crystal	system	functional	remark	result
bare platinum(111)	reaction Ru(tmm)(CO)3 → Ru(tmm)(CO)2* + CO* (Ru(tmm)(CO)3 = tricarbonyl(trimethylenemethane)ruthenium) at a full inhibitor layer of 3-hexyne (bound by hexyne → C6H9* + ½ H2; 3.0 per nm²), less one molecule per cell,, surface cell area 1.67 nm²	r2SCAN+rVV10	not checked against measurements	reaction energy with the products still adsorbed, referenced to the separated reactants -1.65 eV
Si(100)-(2×1), with one NH2 and one H on each dimer, and every NH2 on the same side of the row	reaction N-H* + MoCl5 → N-MoCl4* + HCl at a full inhibitor layer of butanethiol (bound by BuSH + NH2* → C4H9S* + NH3; 3.4 per nm²), less one molecule per cell,, 1.18 nm² cell	optB88-vdW//r2SCAN+rVV10	not checked against measurements	reaction energy with the products still adsorbed, referenced to the separated reactants -0.45 eV; reaction energy to the fully separated products, referenced to the separated reactants -0.07 eV
(101)-oriented α-cristobalite SiO<sub>2</sub> with surface Si–H species at an areal density of 4.9 nm⁻²	reaction Si-H* + Hf(NEtMe)4 → Si-NEtMe* + HfH(NEtMe)3 (Hf(NEtMe)4 = tetrakis(ethylmethylamido)hafnium), surface cell area 1.63 nm²	ωB97M-V//r2SCAN+rVV10	r2SCAN+rVV10 missed its lab check on barriers; an unconfirmed saddle	E<sub>TS</sub> − E<sub>IS</sub>, with the adsorbed state as initial state (IS) 0.41 eV; transition-state energy relative to the separated reactants -0.38 eV
amorphous Al<sub>2</sub>O<sub>3</sub> surface with an OH density of 7.2 nm⁻²	reaction O-H* + Si(nPr)Cl3 → O-Si(nPr)Cl2* + HCl (Si(nPr)Cl3 = trichloro(propyl)silane), 1.11 nm² supercell, gas pressure 10 Pa	transition-state theory on optB88-vdW//r2SCAN+rVV10	r2SCAN+rVV10 missed its lab check on sticking probabilities; a lower path may exist; an adduct forms first, over the path's highest saddle; one patch of a glass that a learned potential made; other bonds change too; the slab has a lower form	log10 of the fraction of impinging molecules that react at 250 °C -0.8